At the r²SCAN level, Ag2 Zn1 (#139) shows a volume of 16.1 Å³ per atom.
According to r²SCAN, Ti1 W1 (#129) has a volume of 16.4 Å³ per atom.